compound  system  theory  remark  energy of the transition state relative to the gas-phase reactant [eV]
elementary step CH₃CH(CH₃)OH* → CH₃CH(CH₃)O* + H* on Rh(111) precovered with 1.9 cyclopentadienyl groups per nm²  slab cell with a surface area of 1.57 nm²  RPBE//rev-vdW-DF2  any barrier to entering the layer is left out  1.17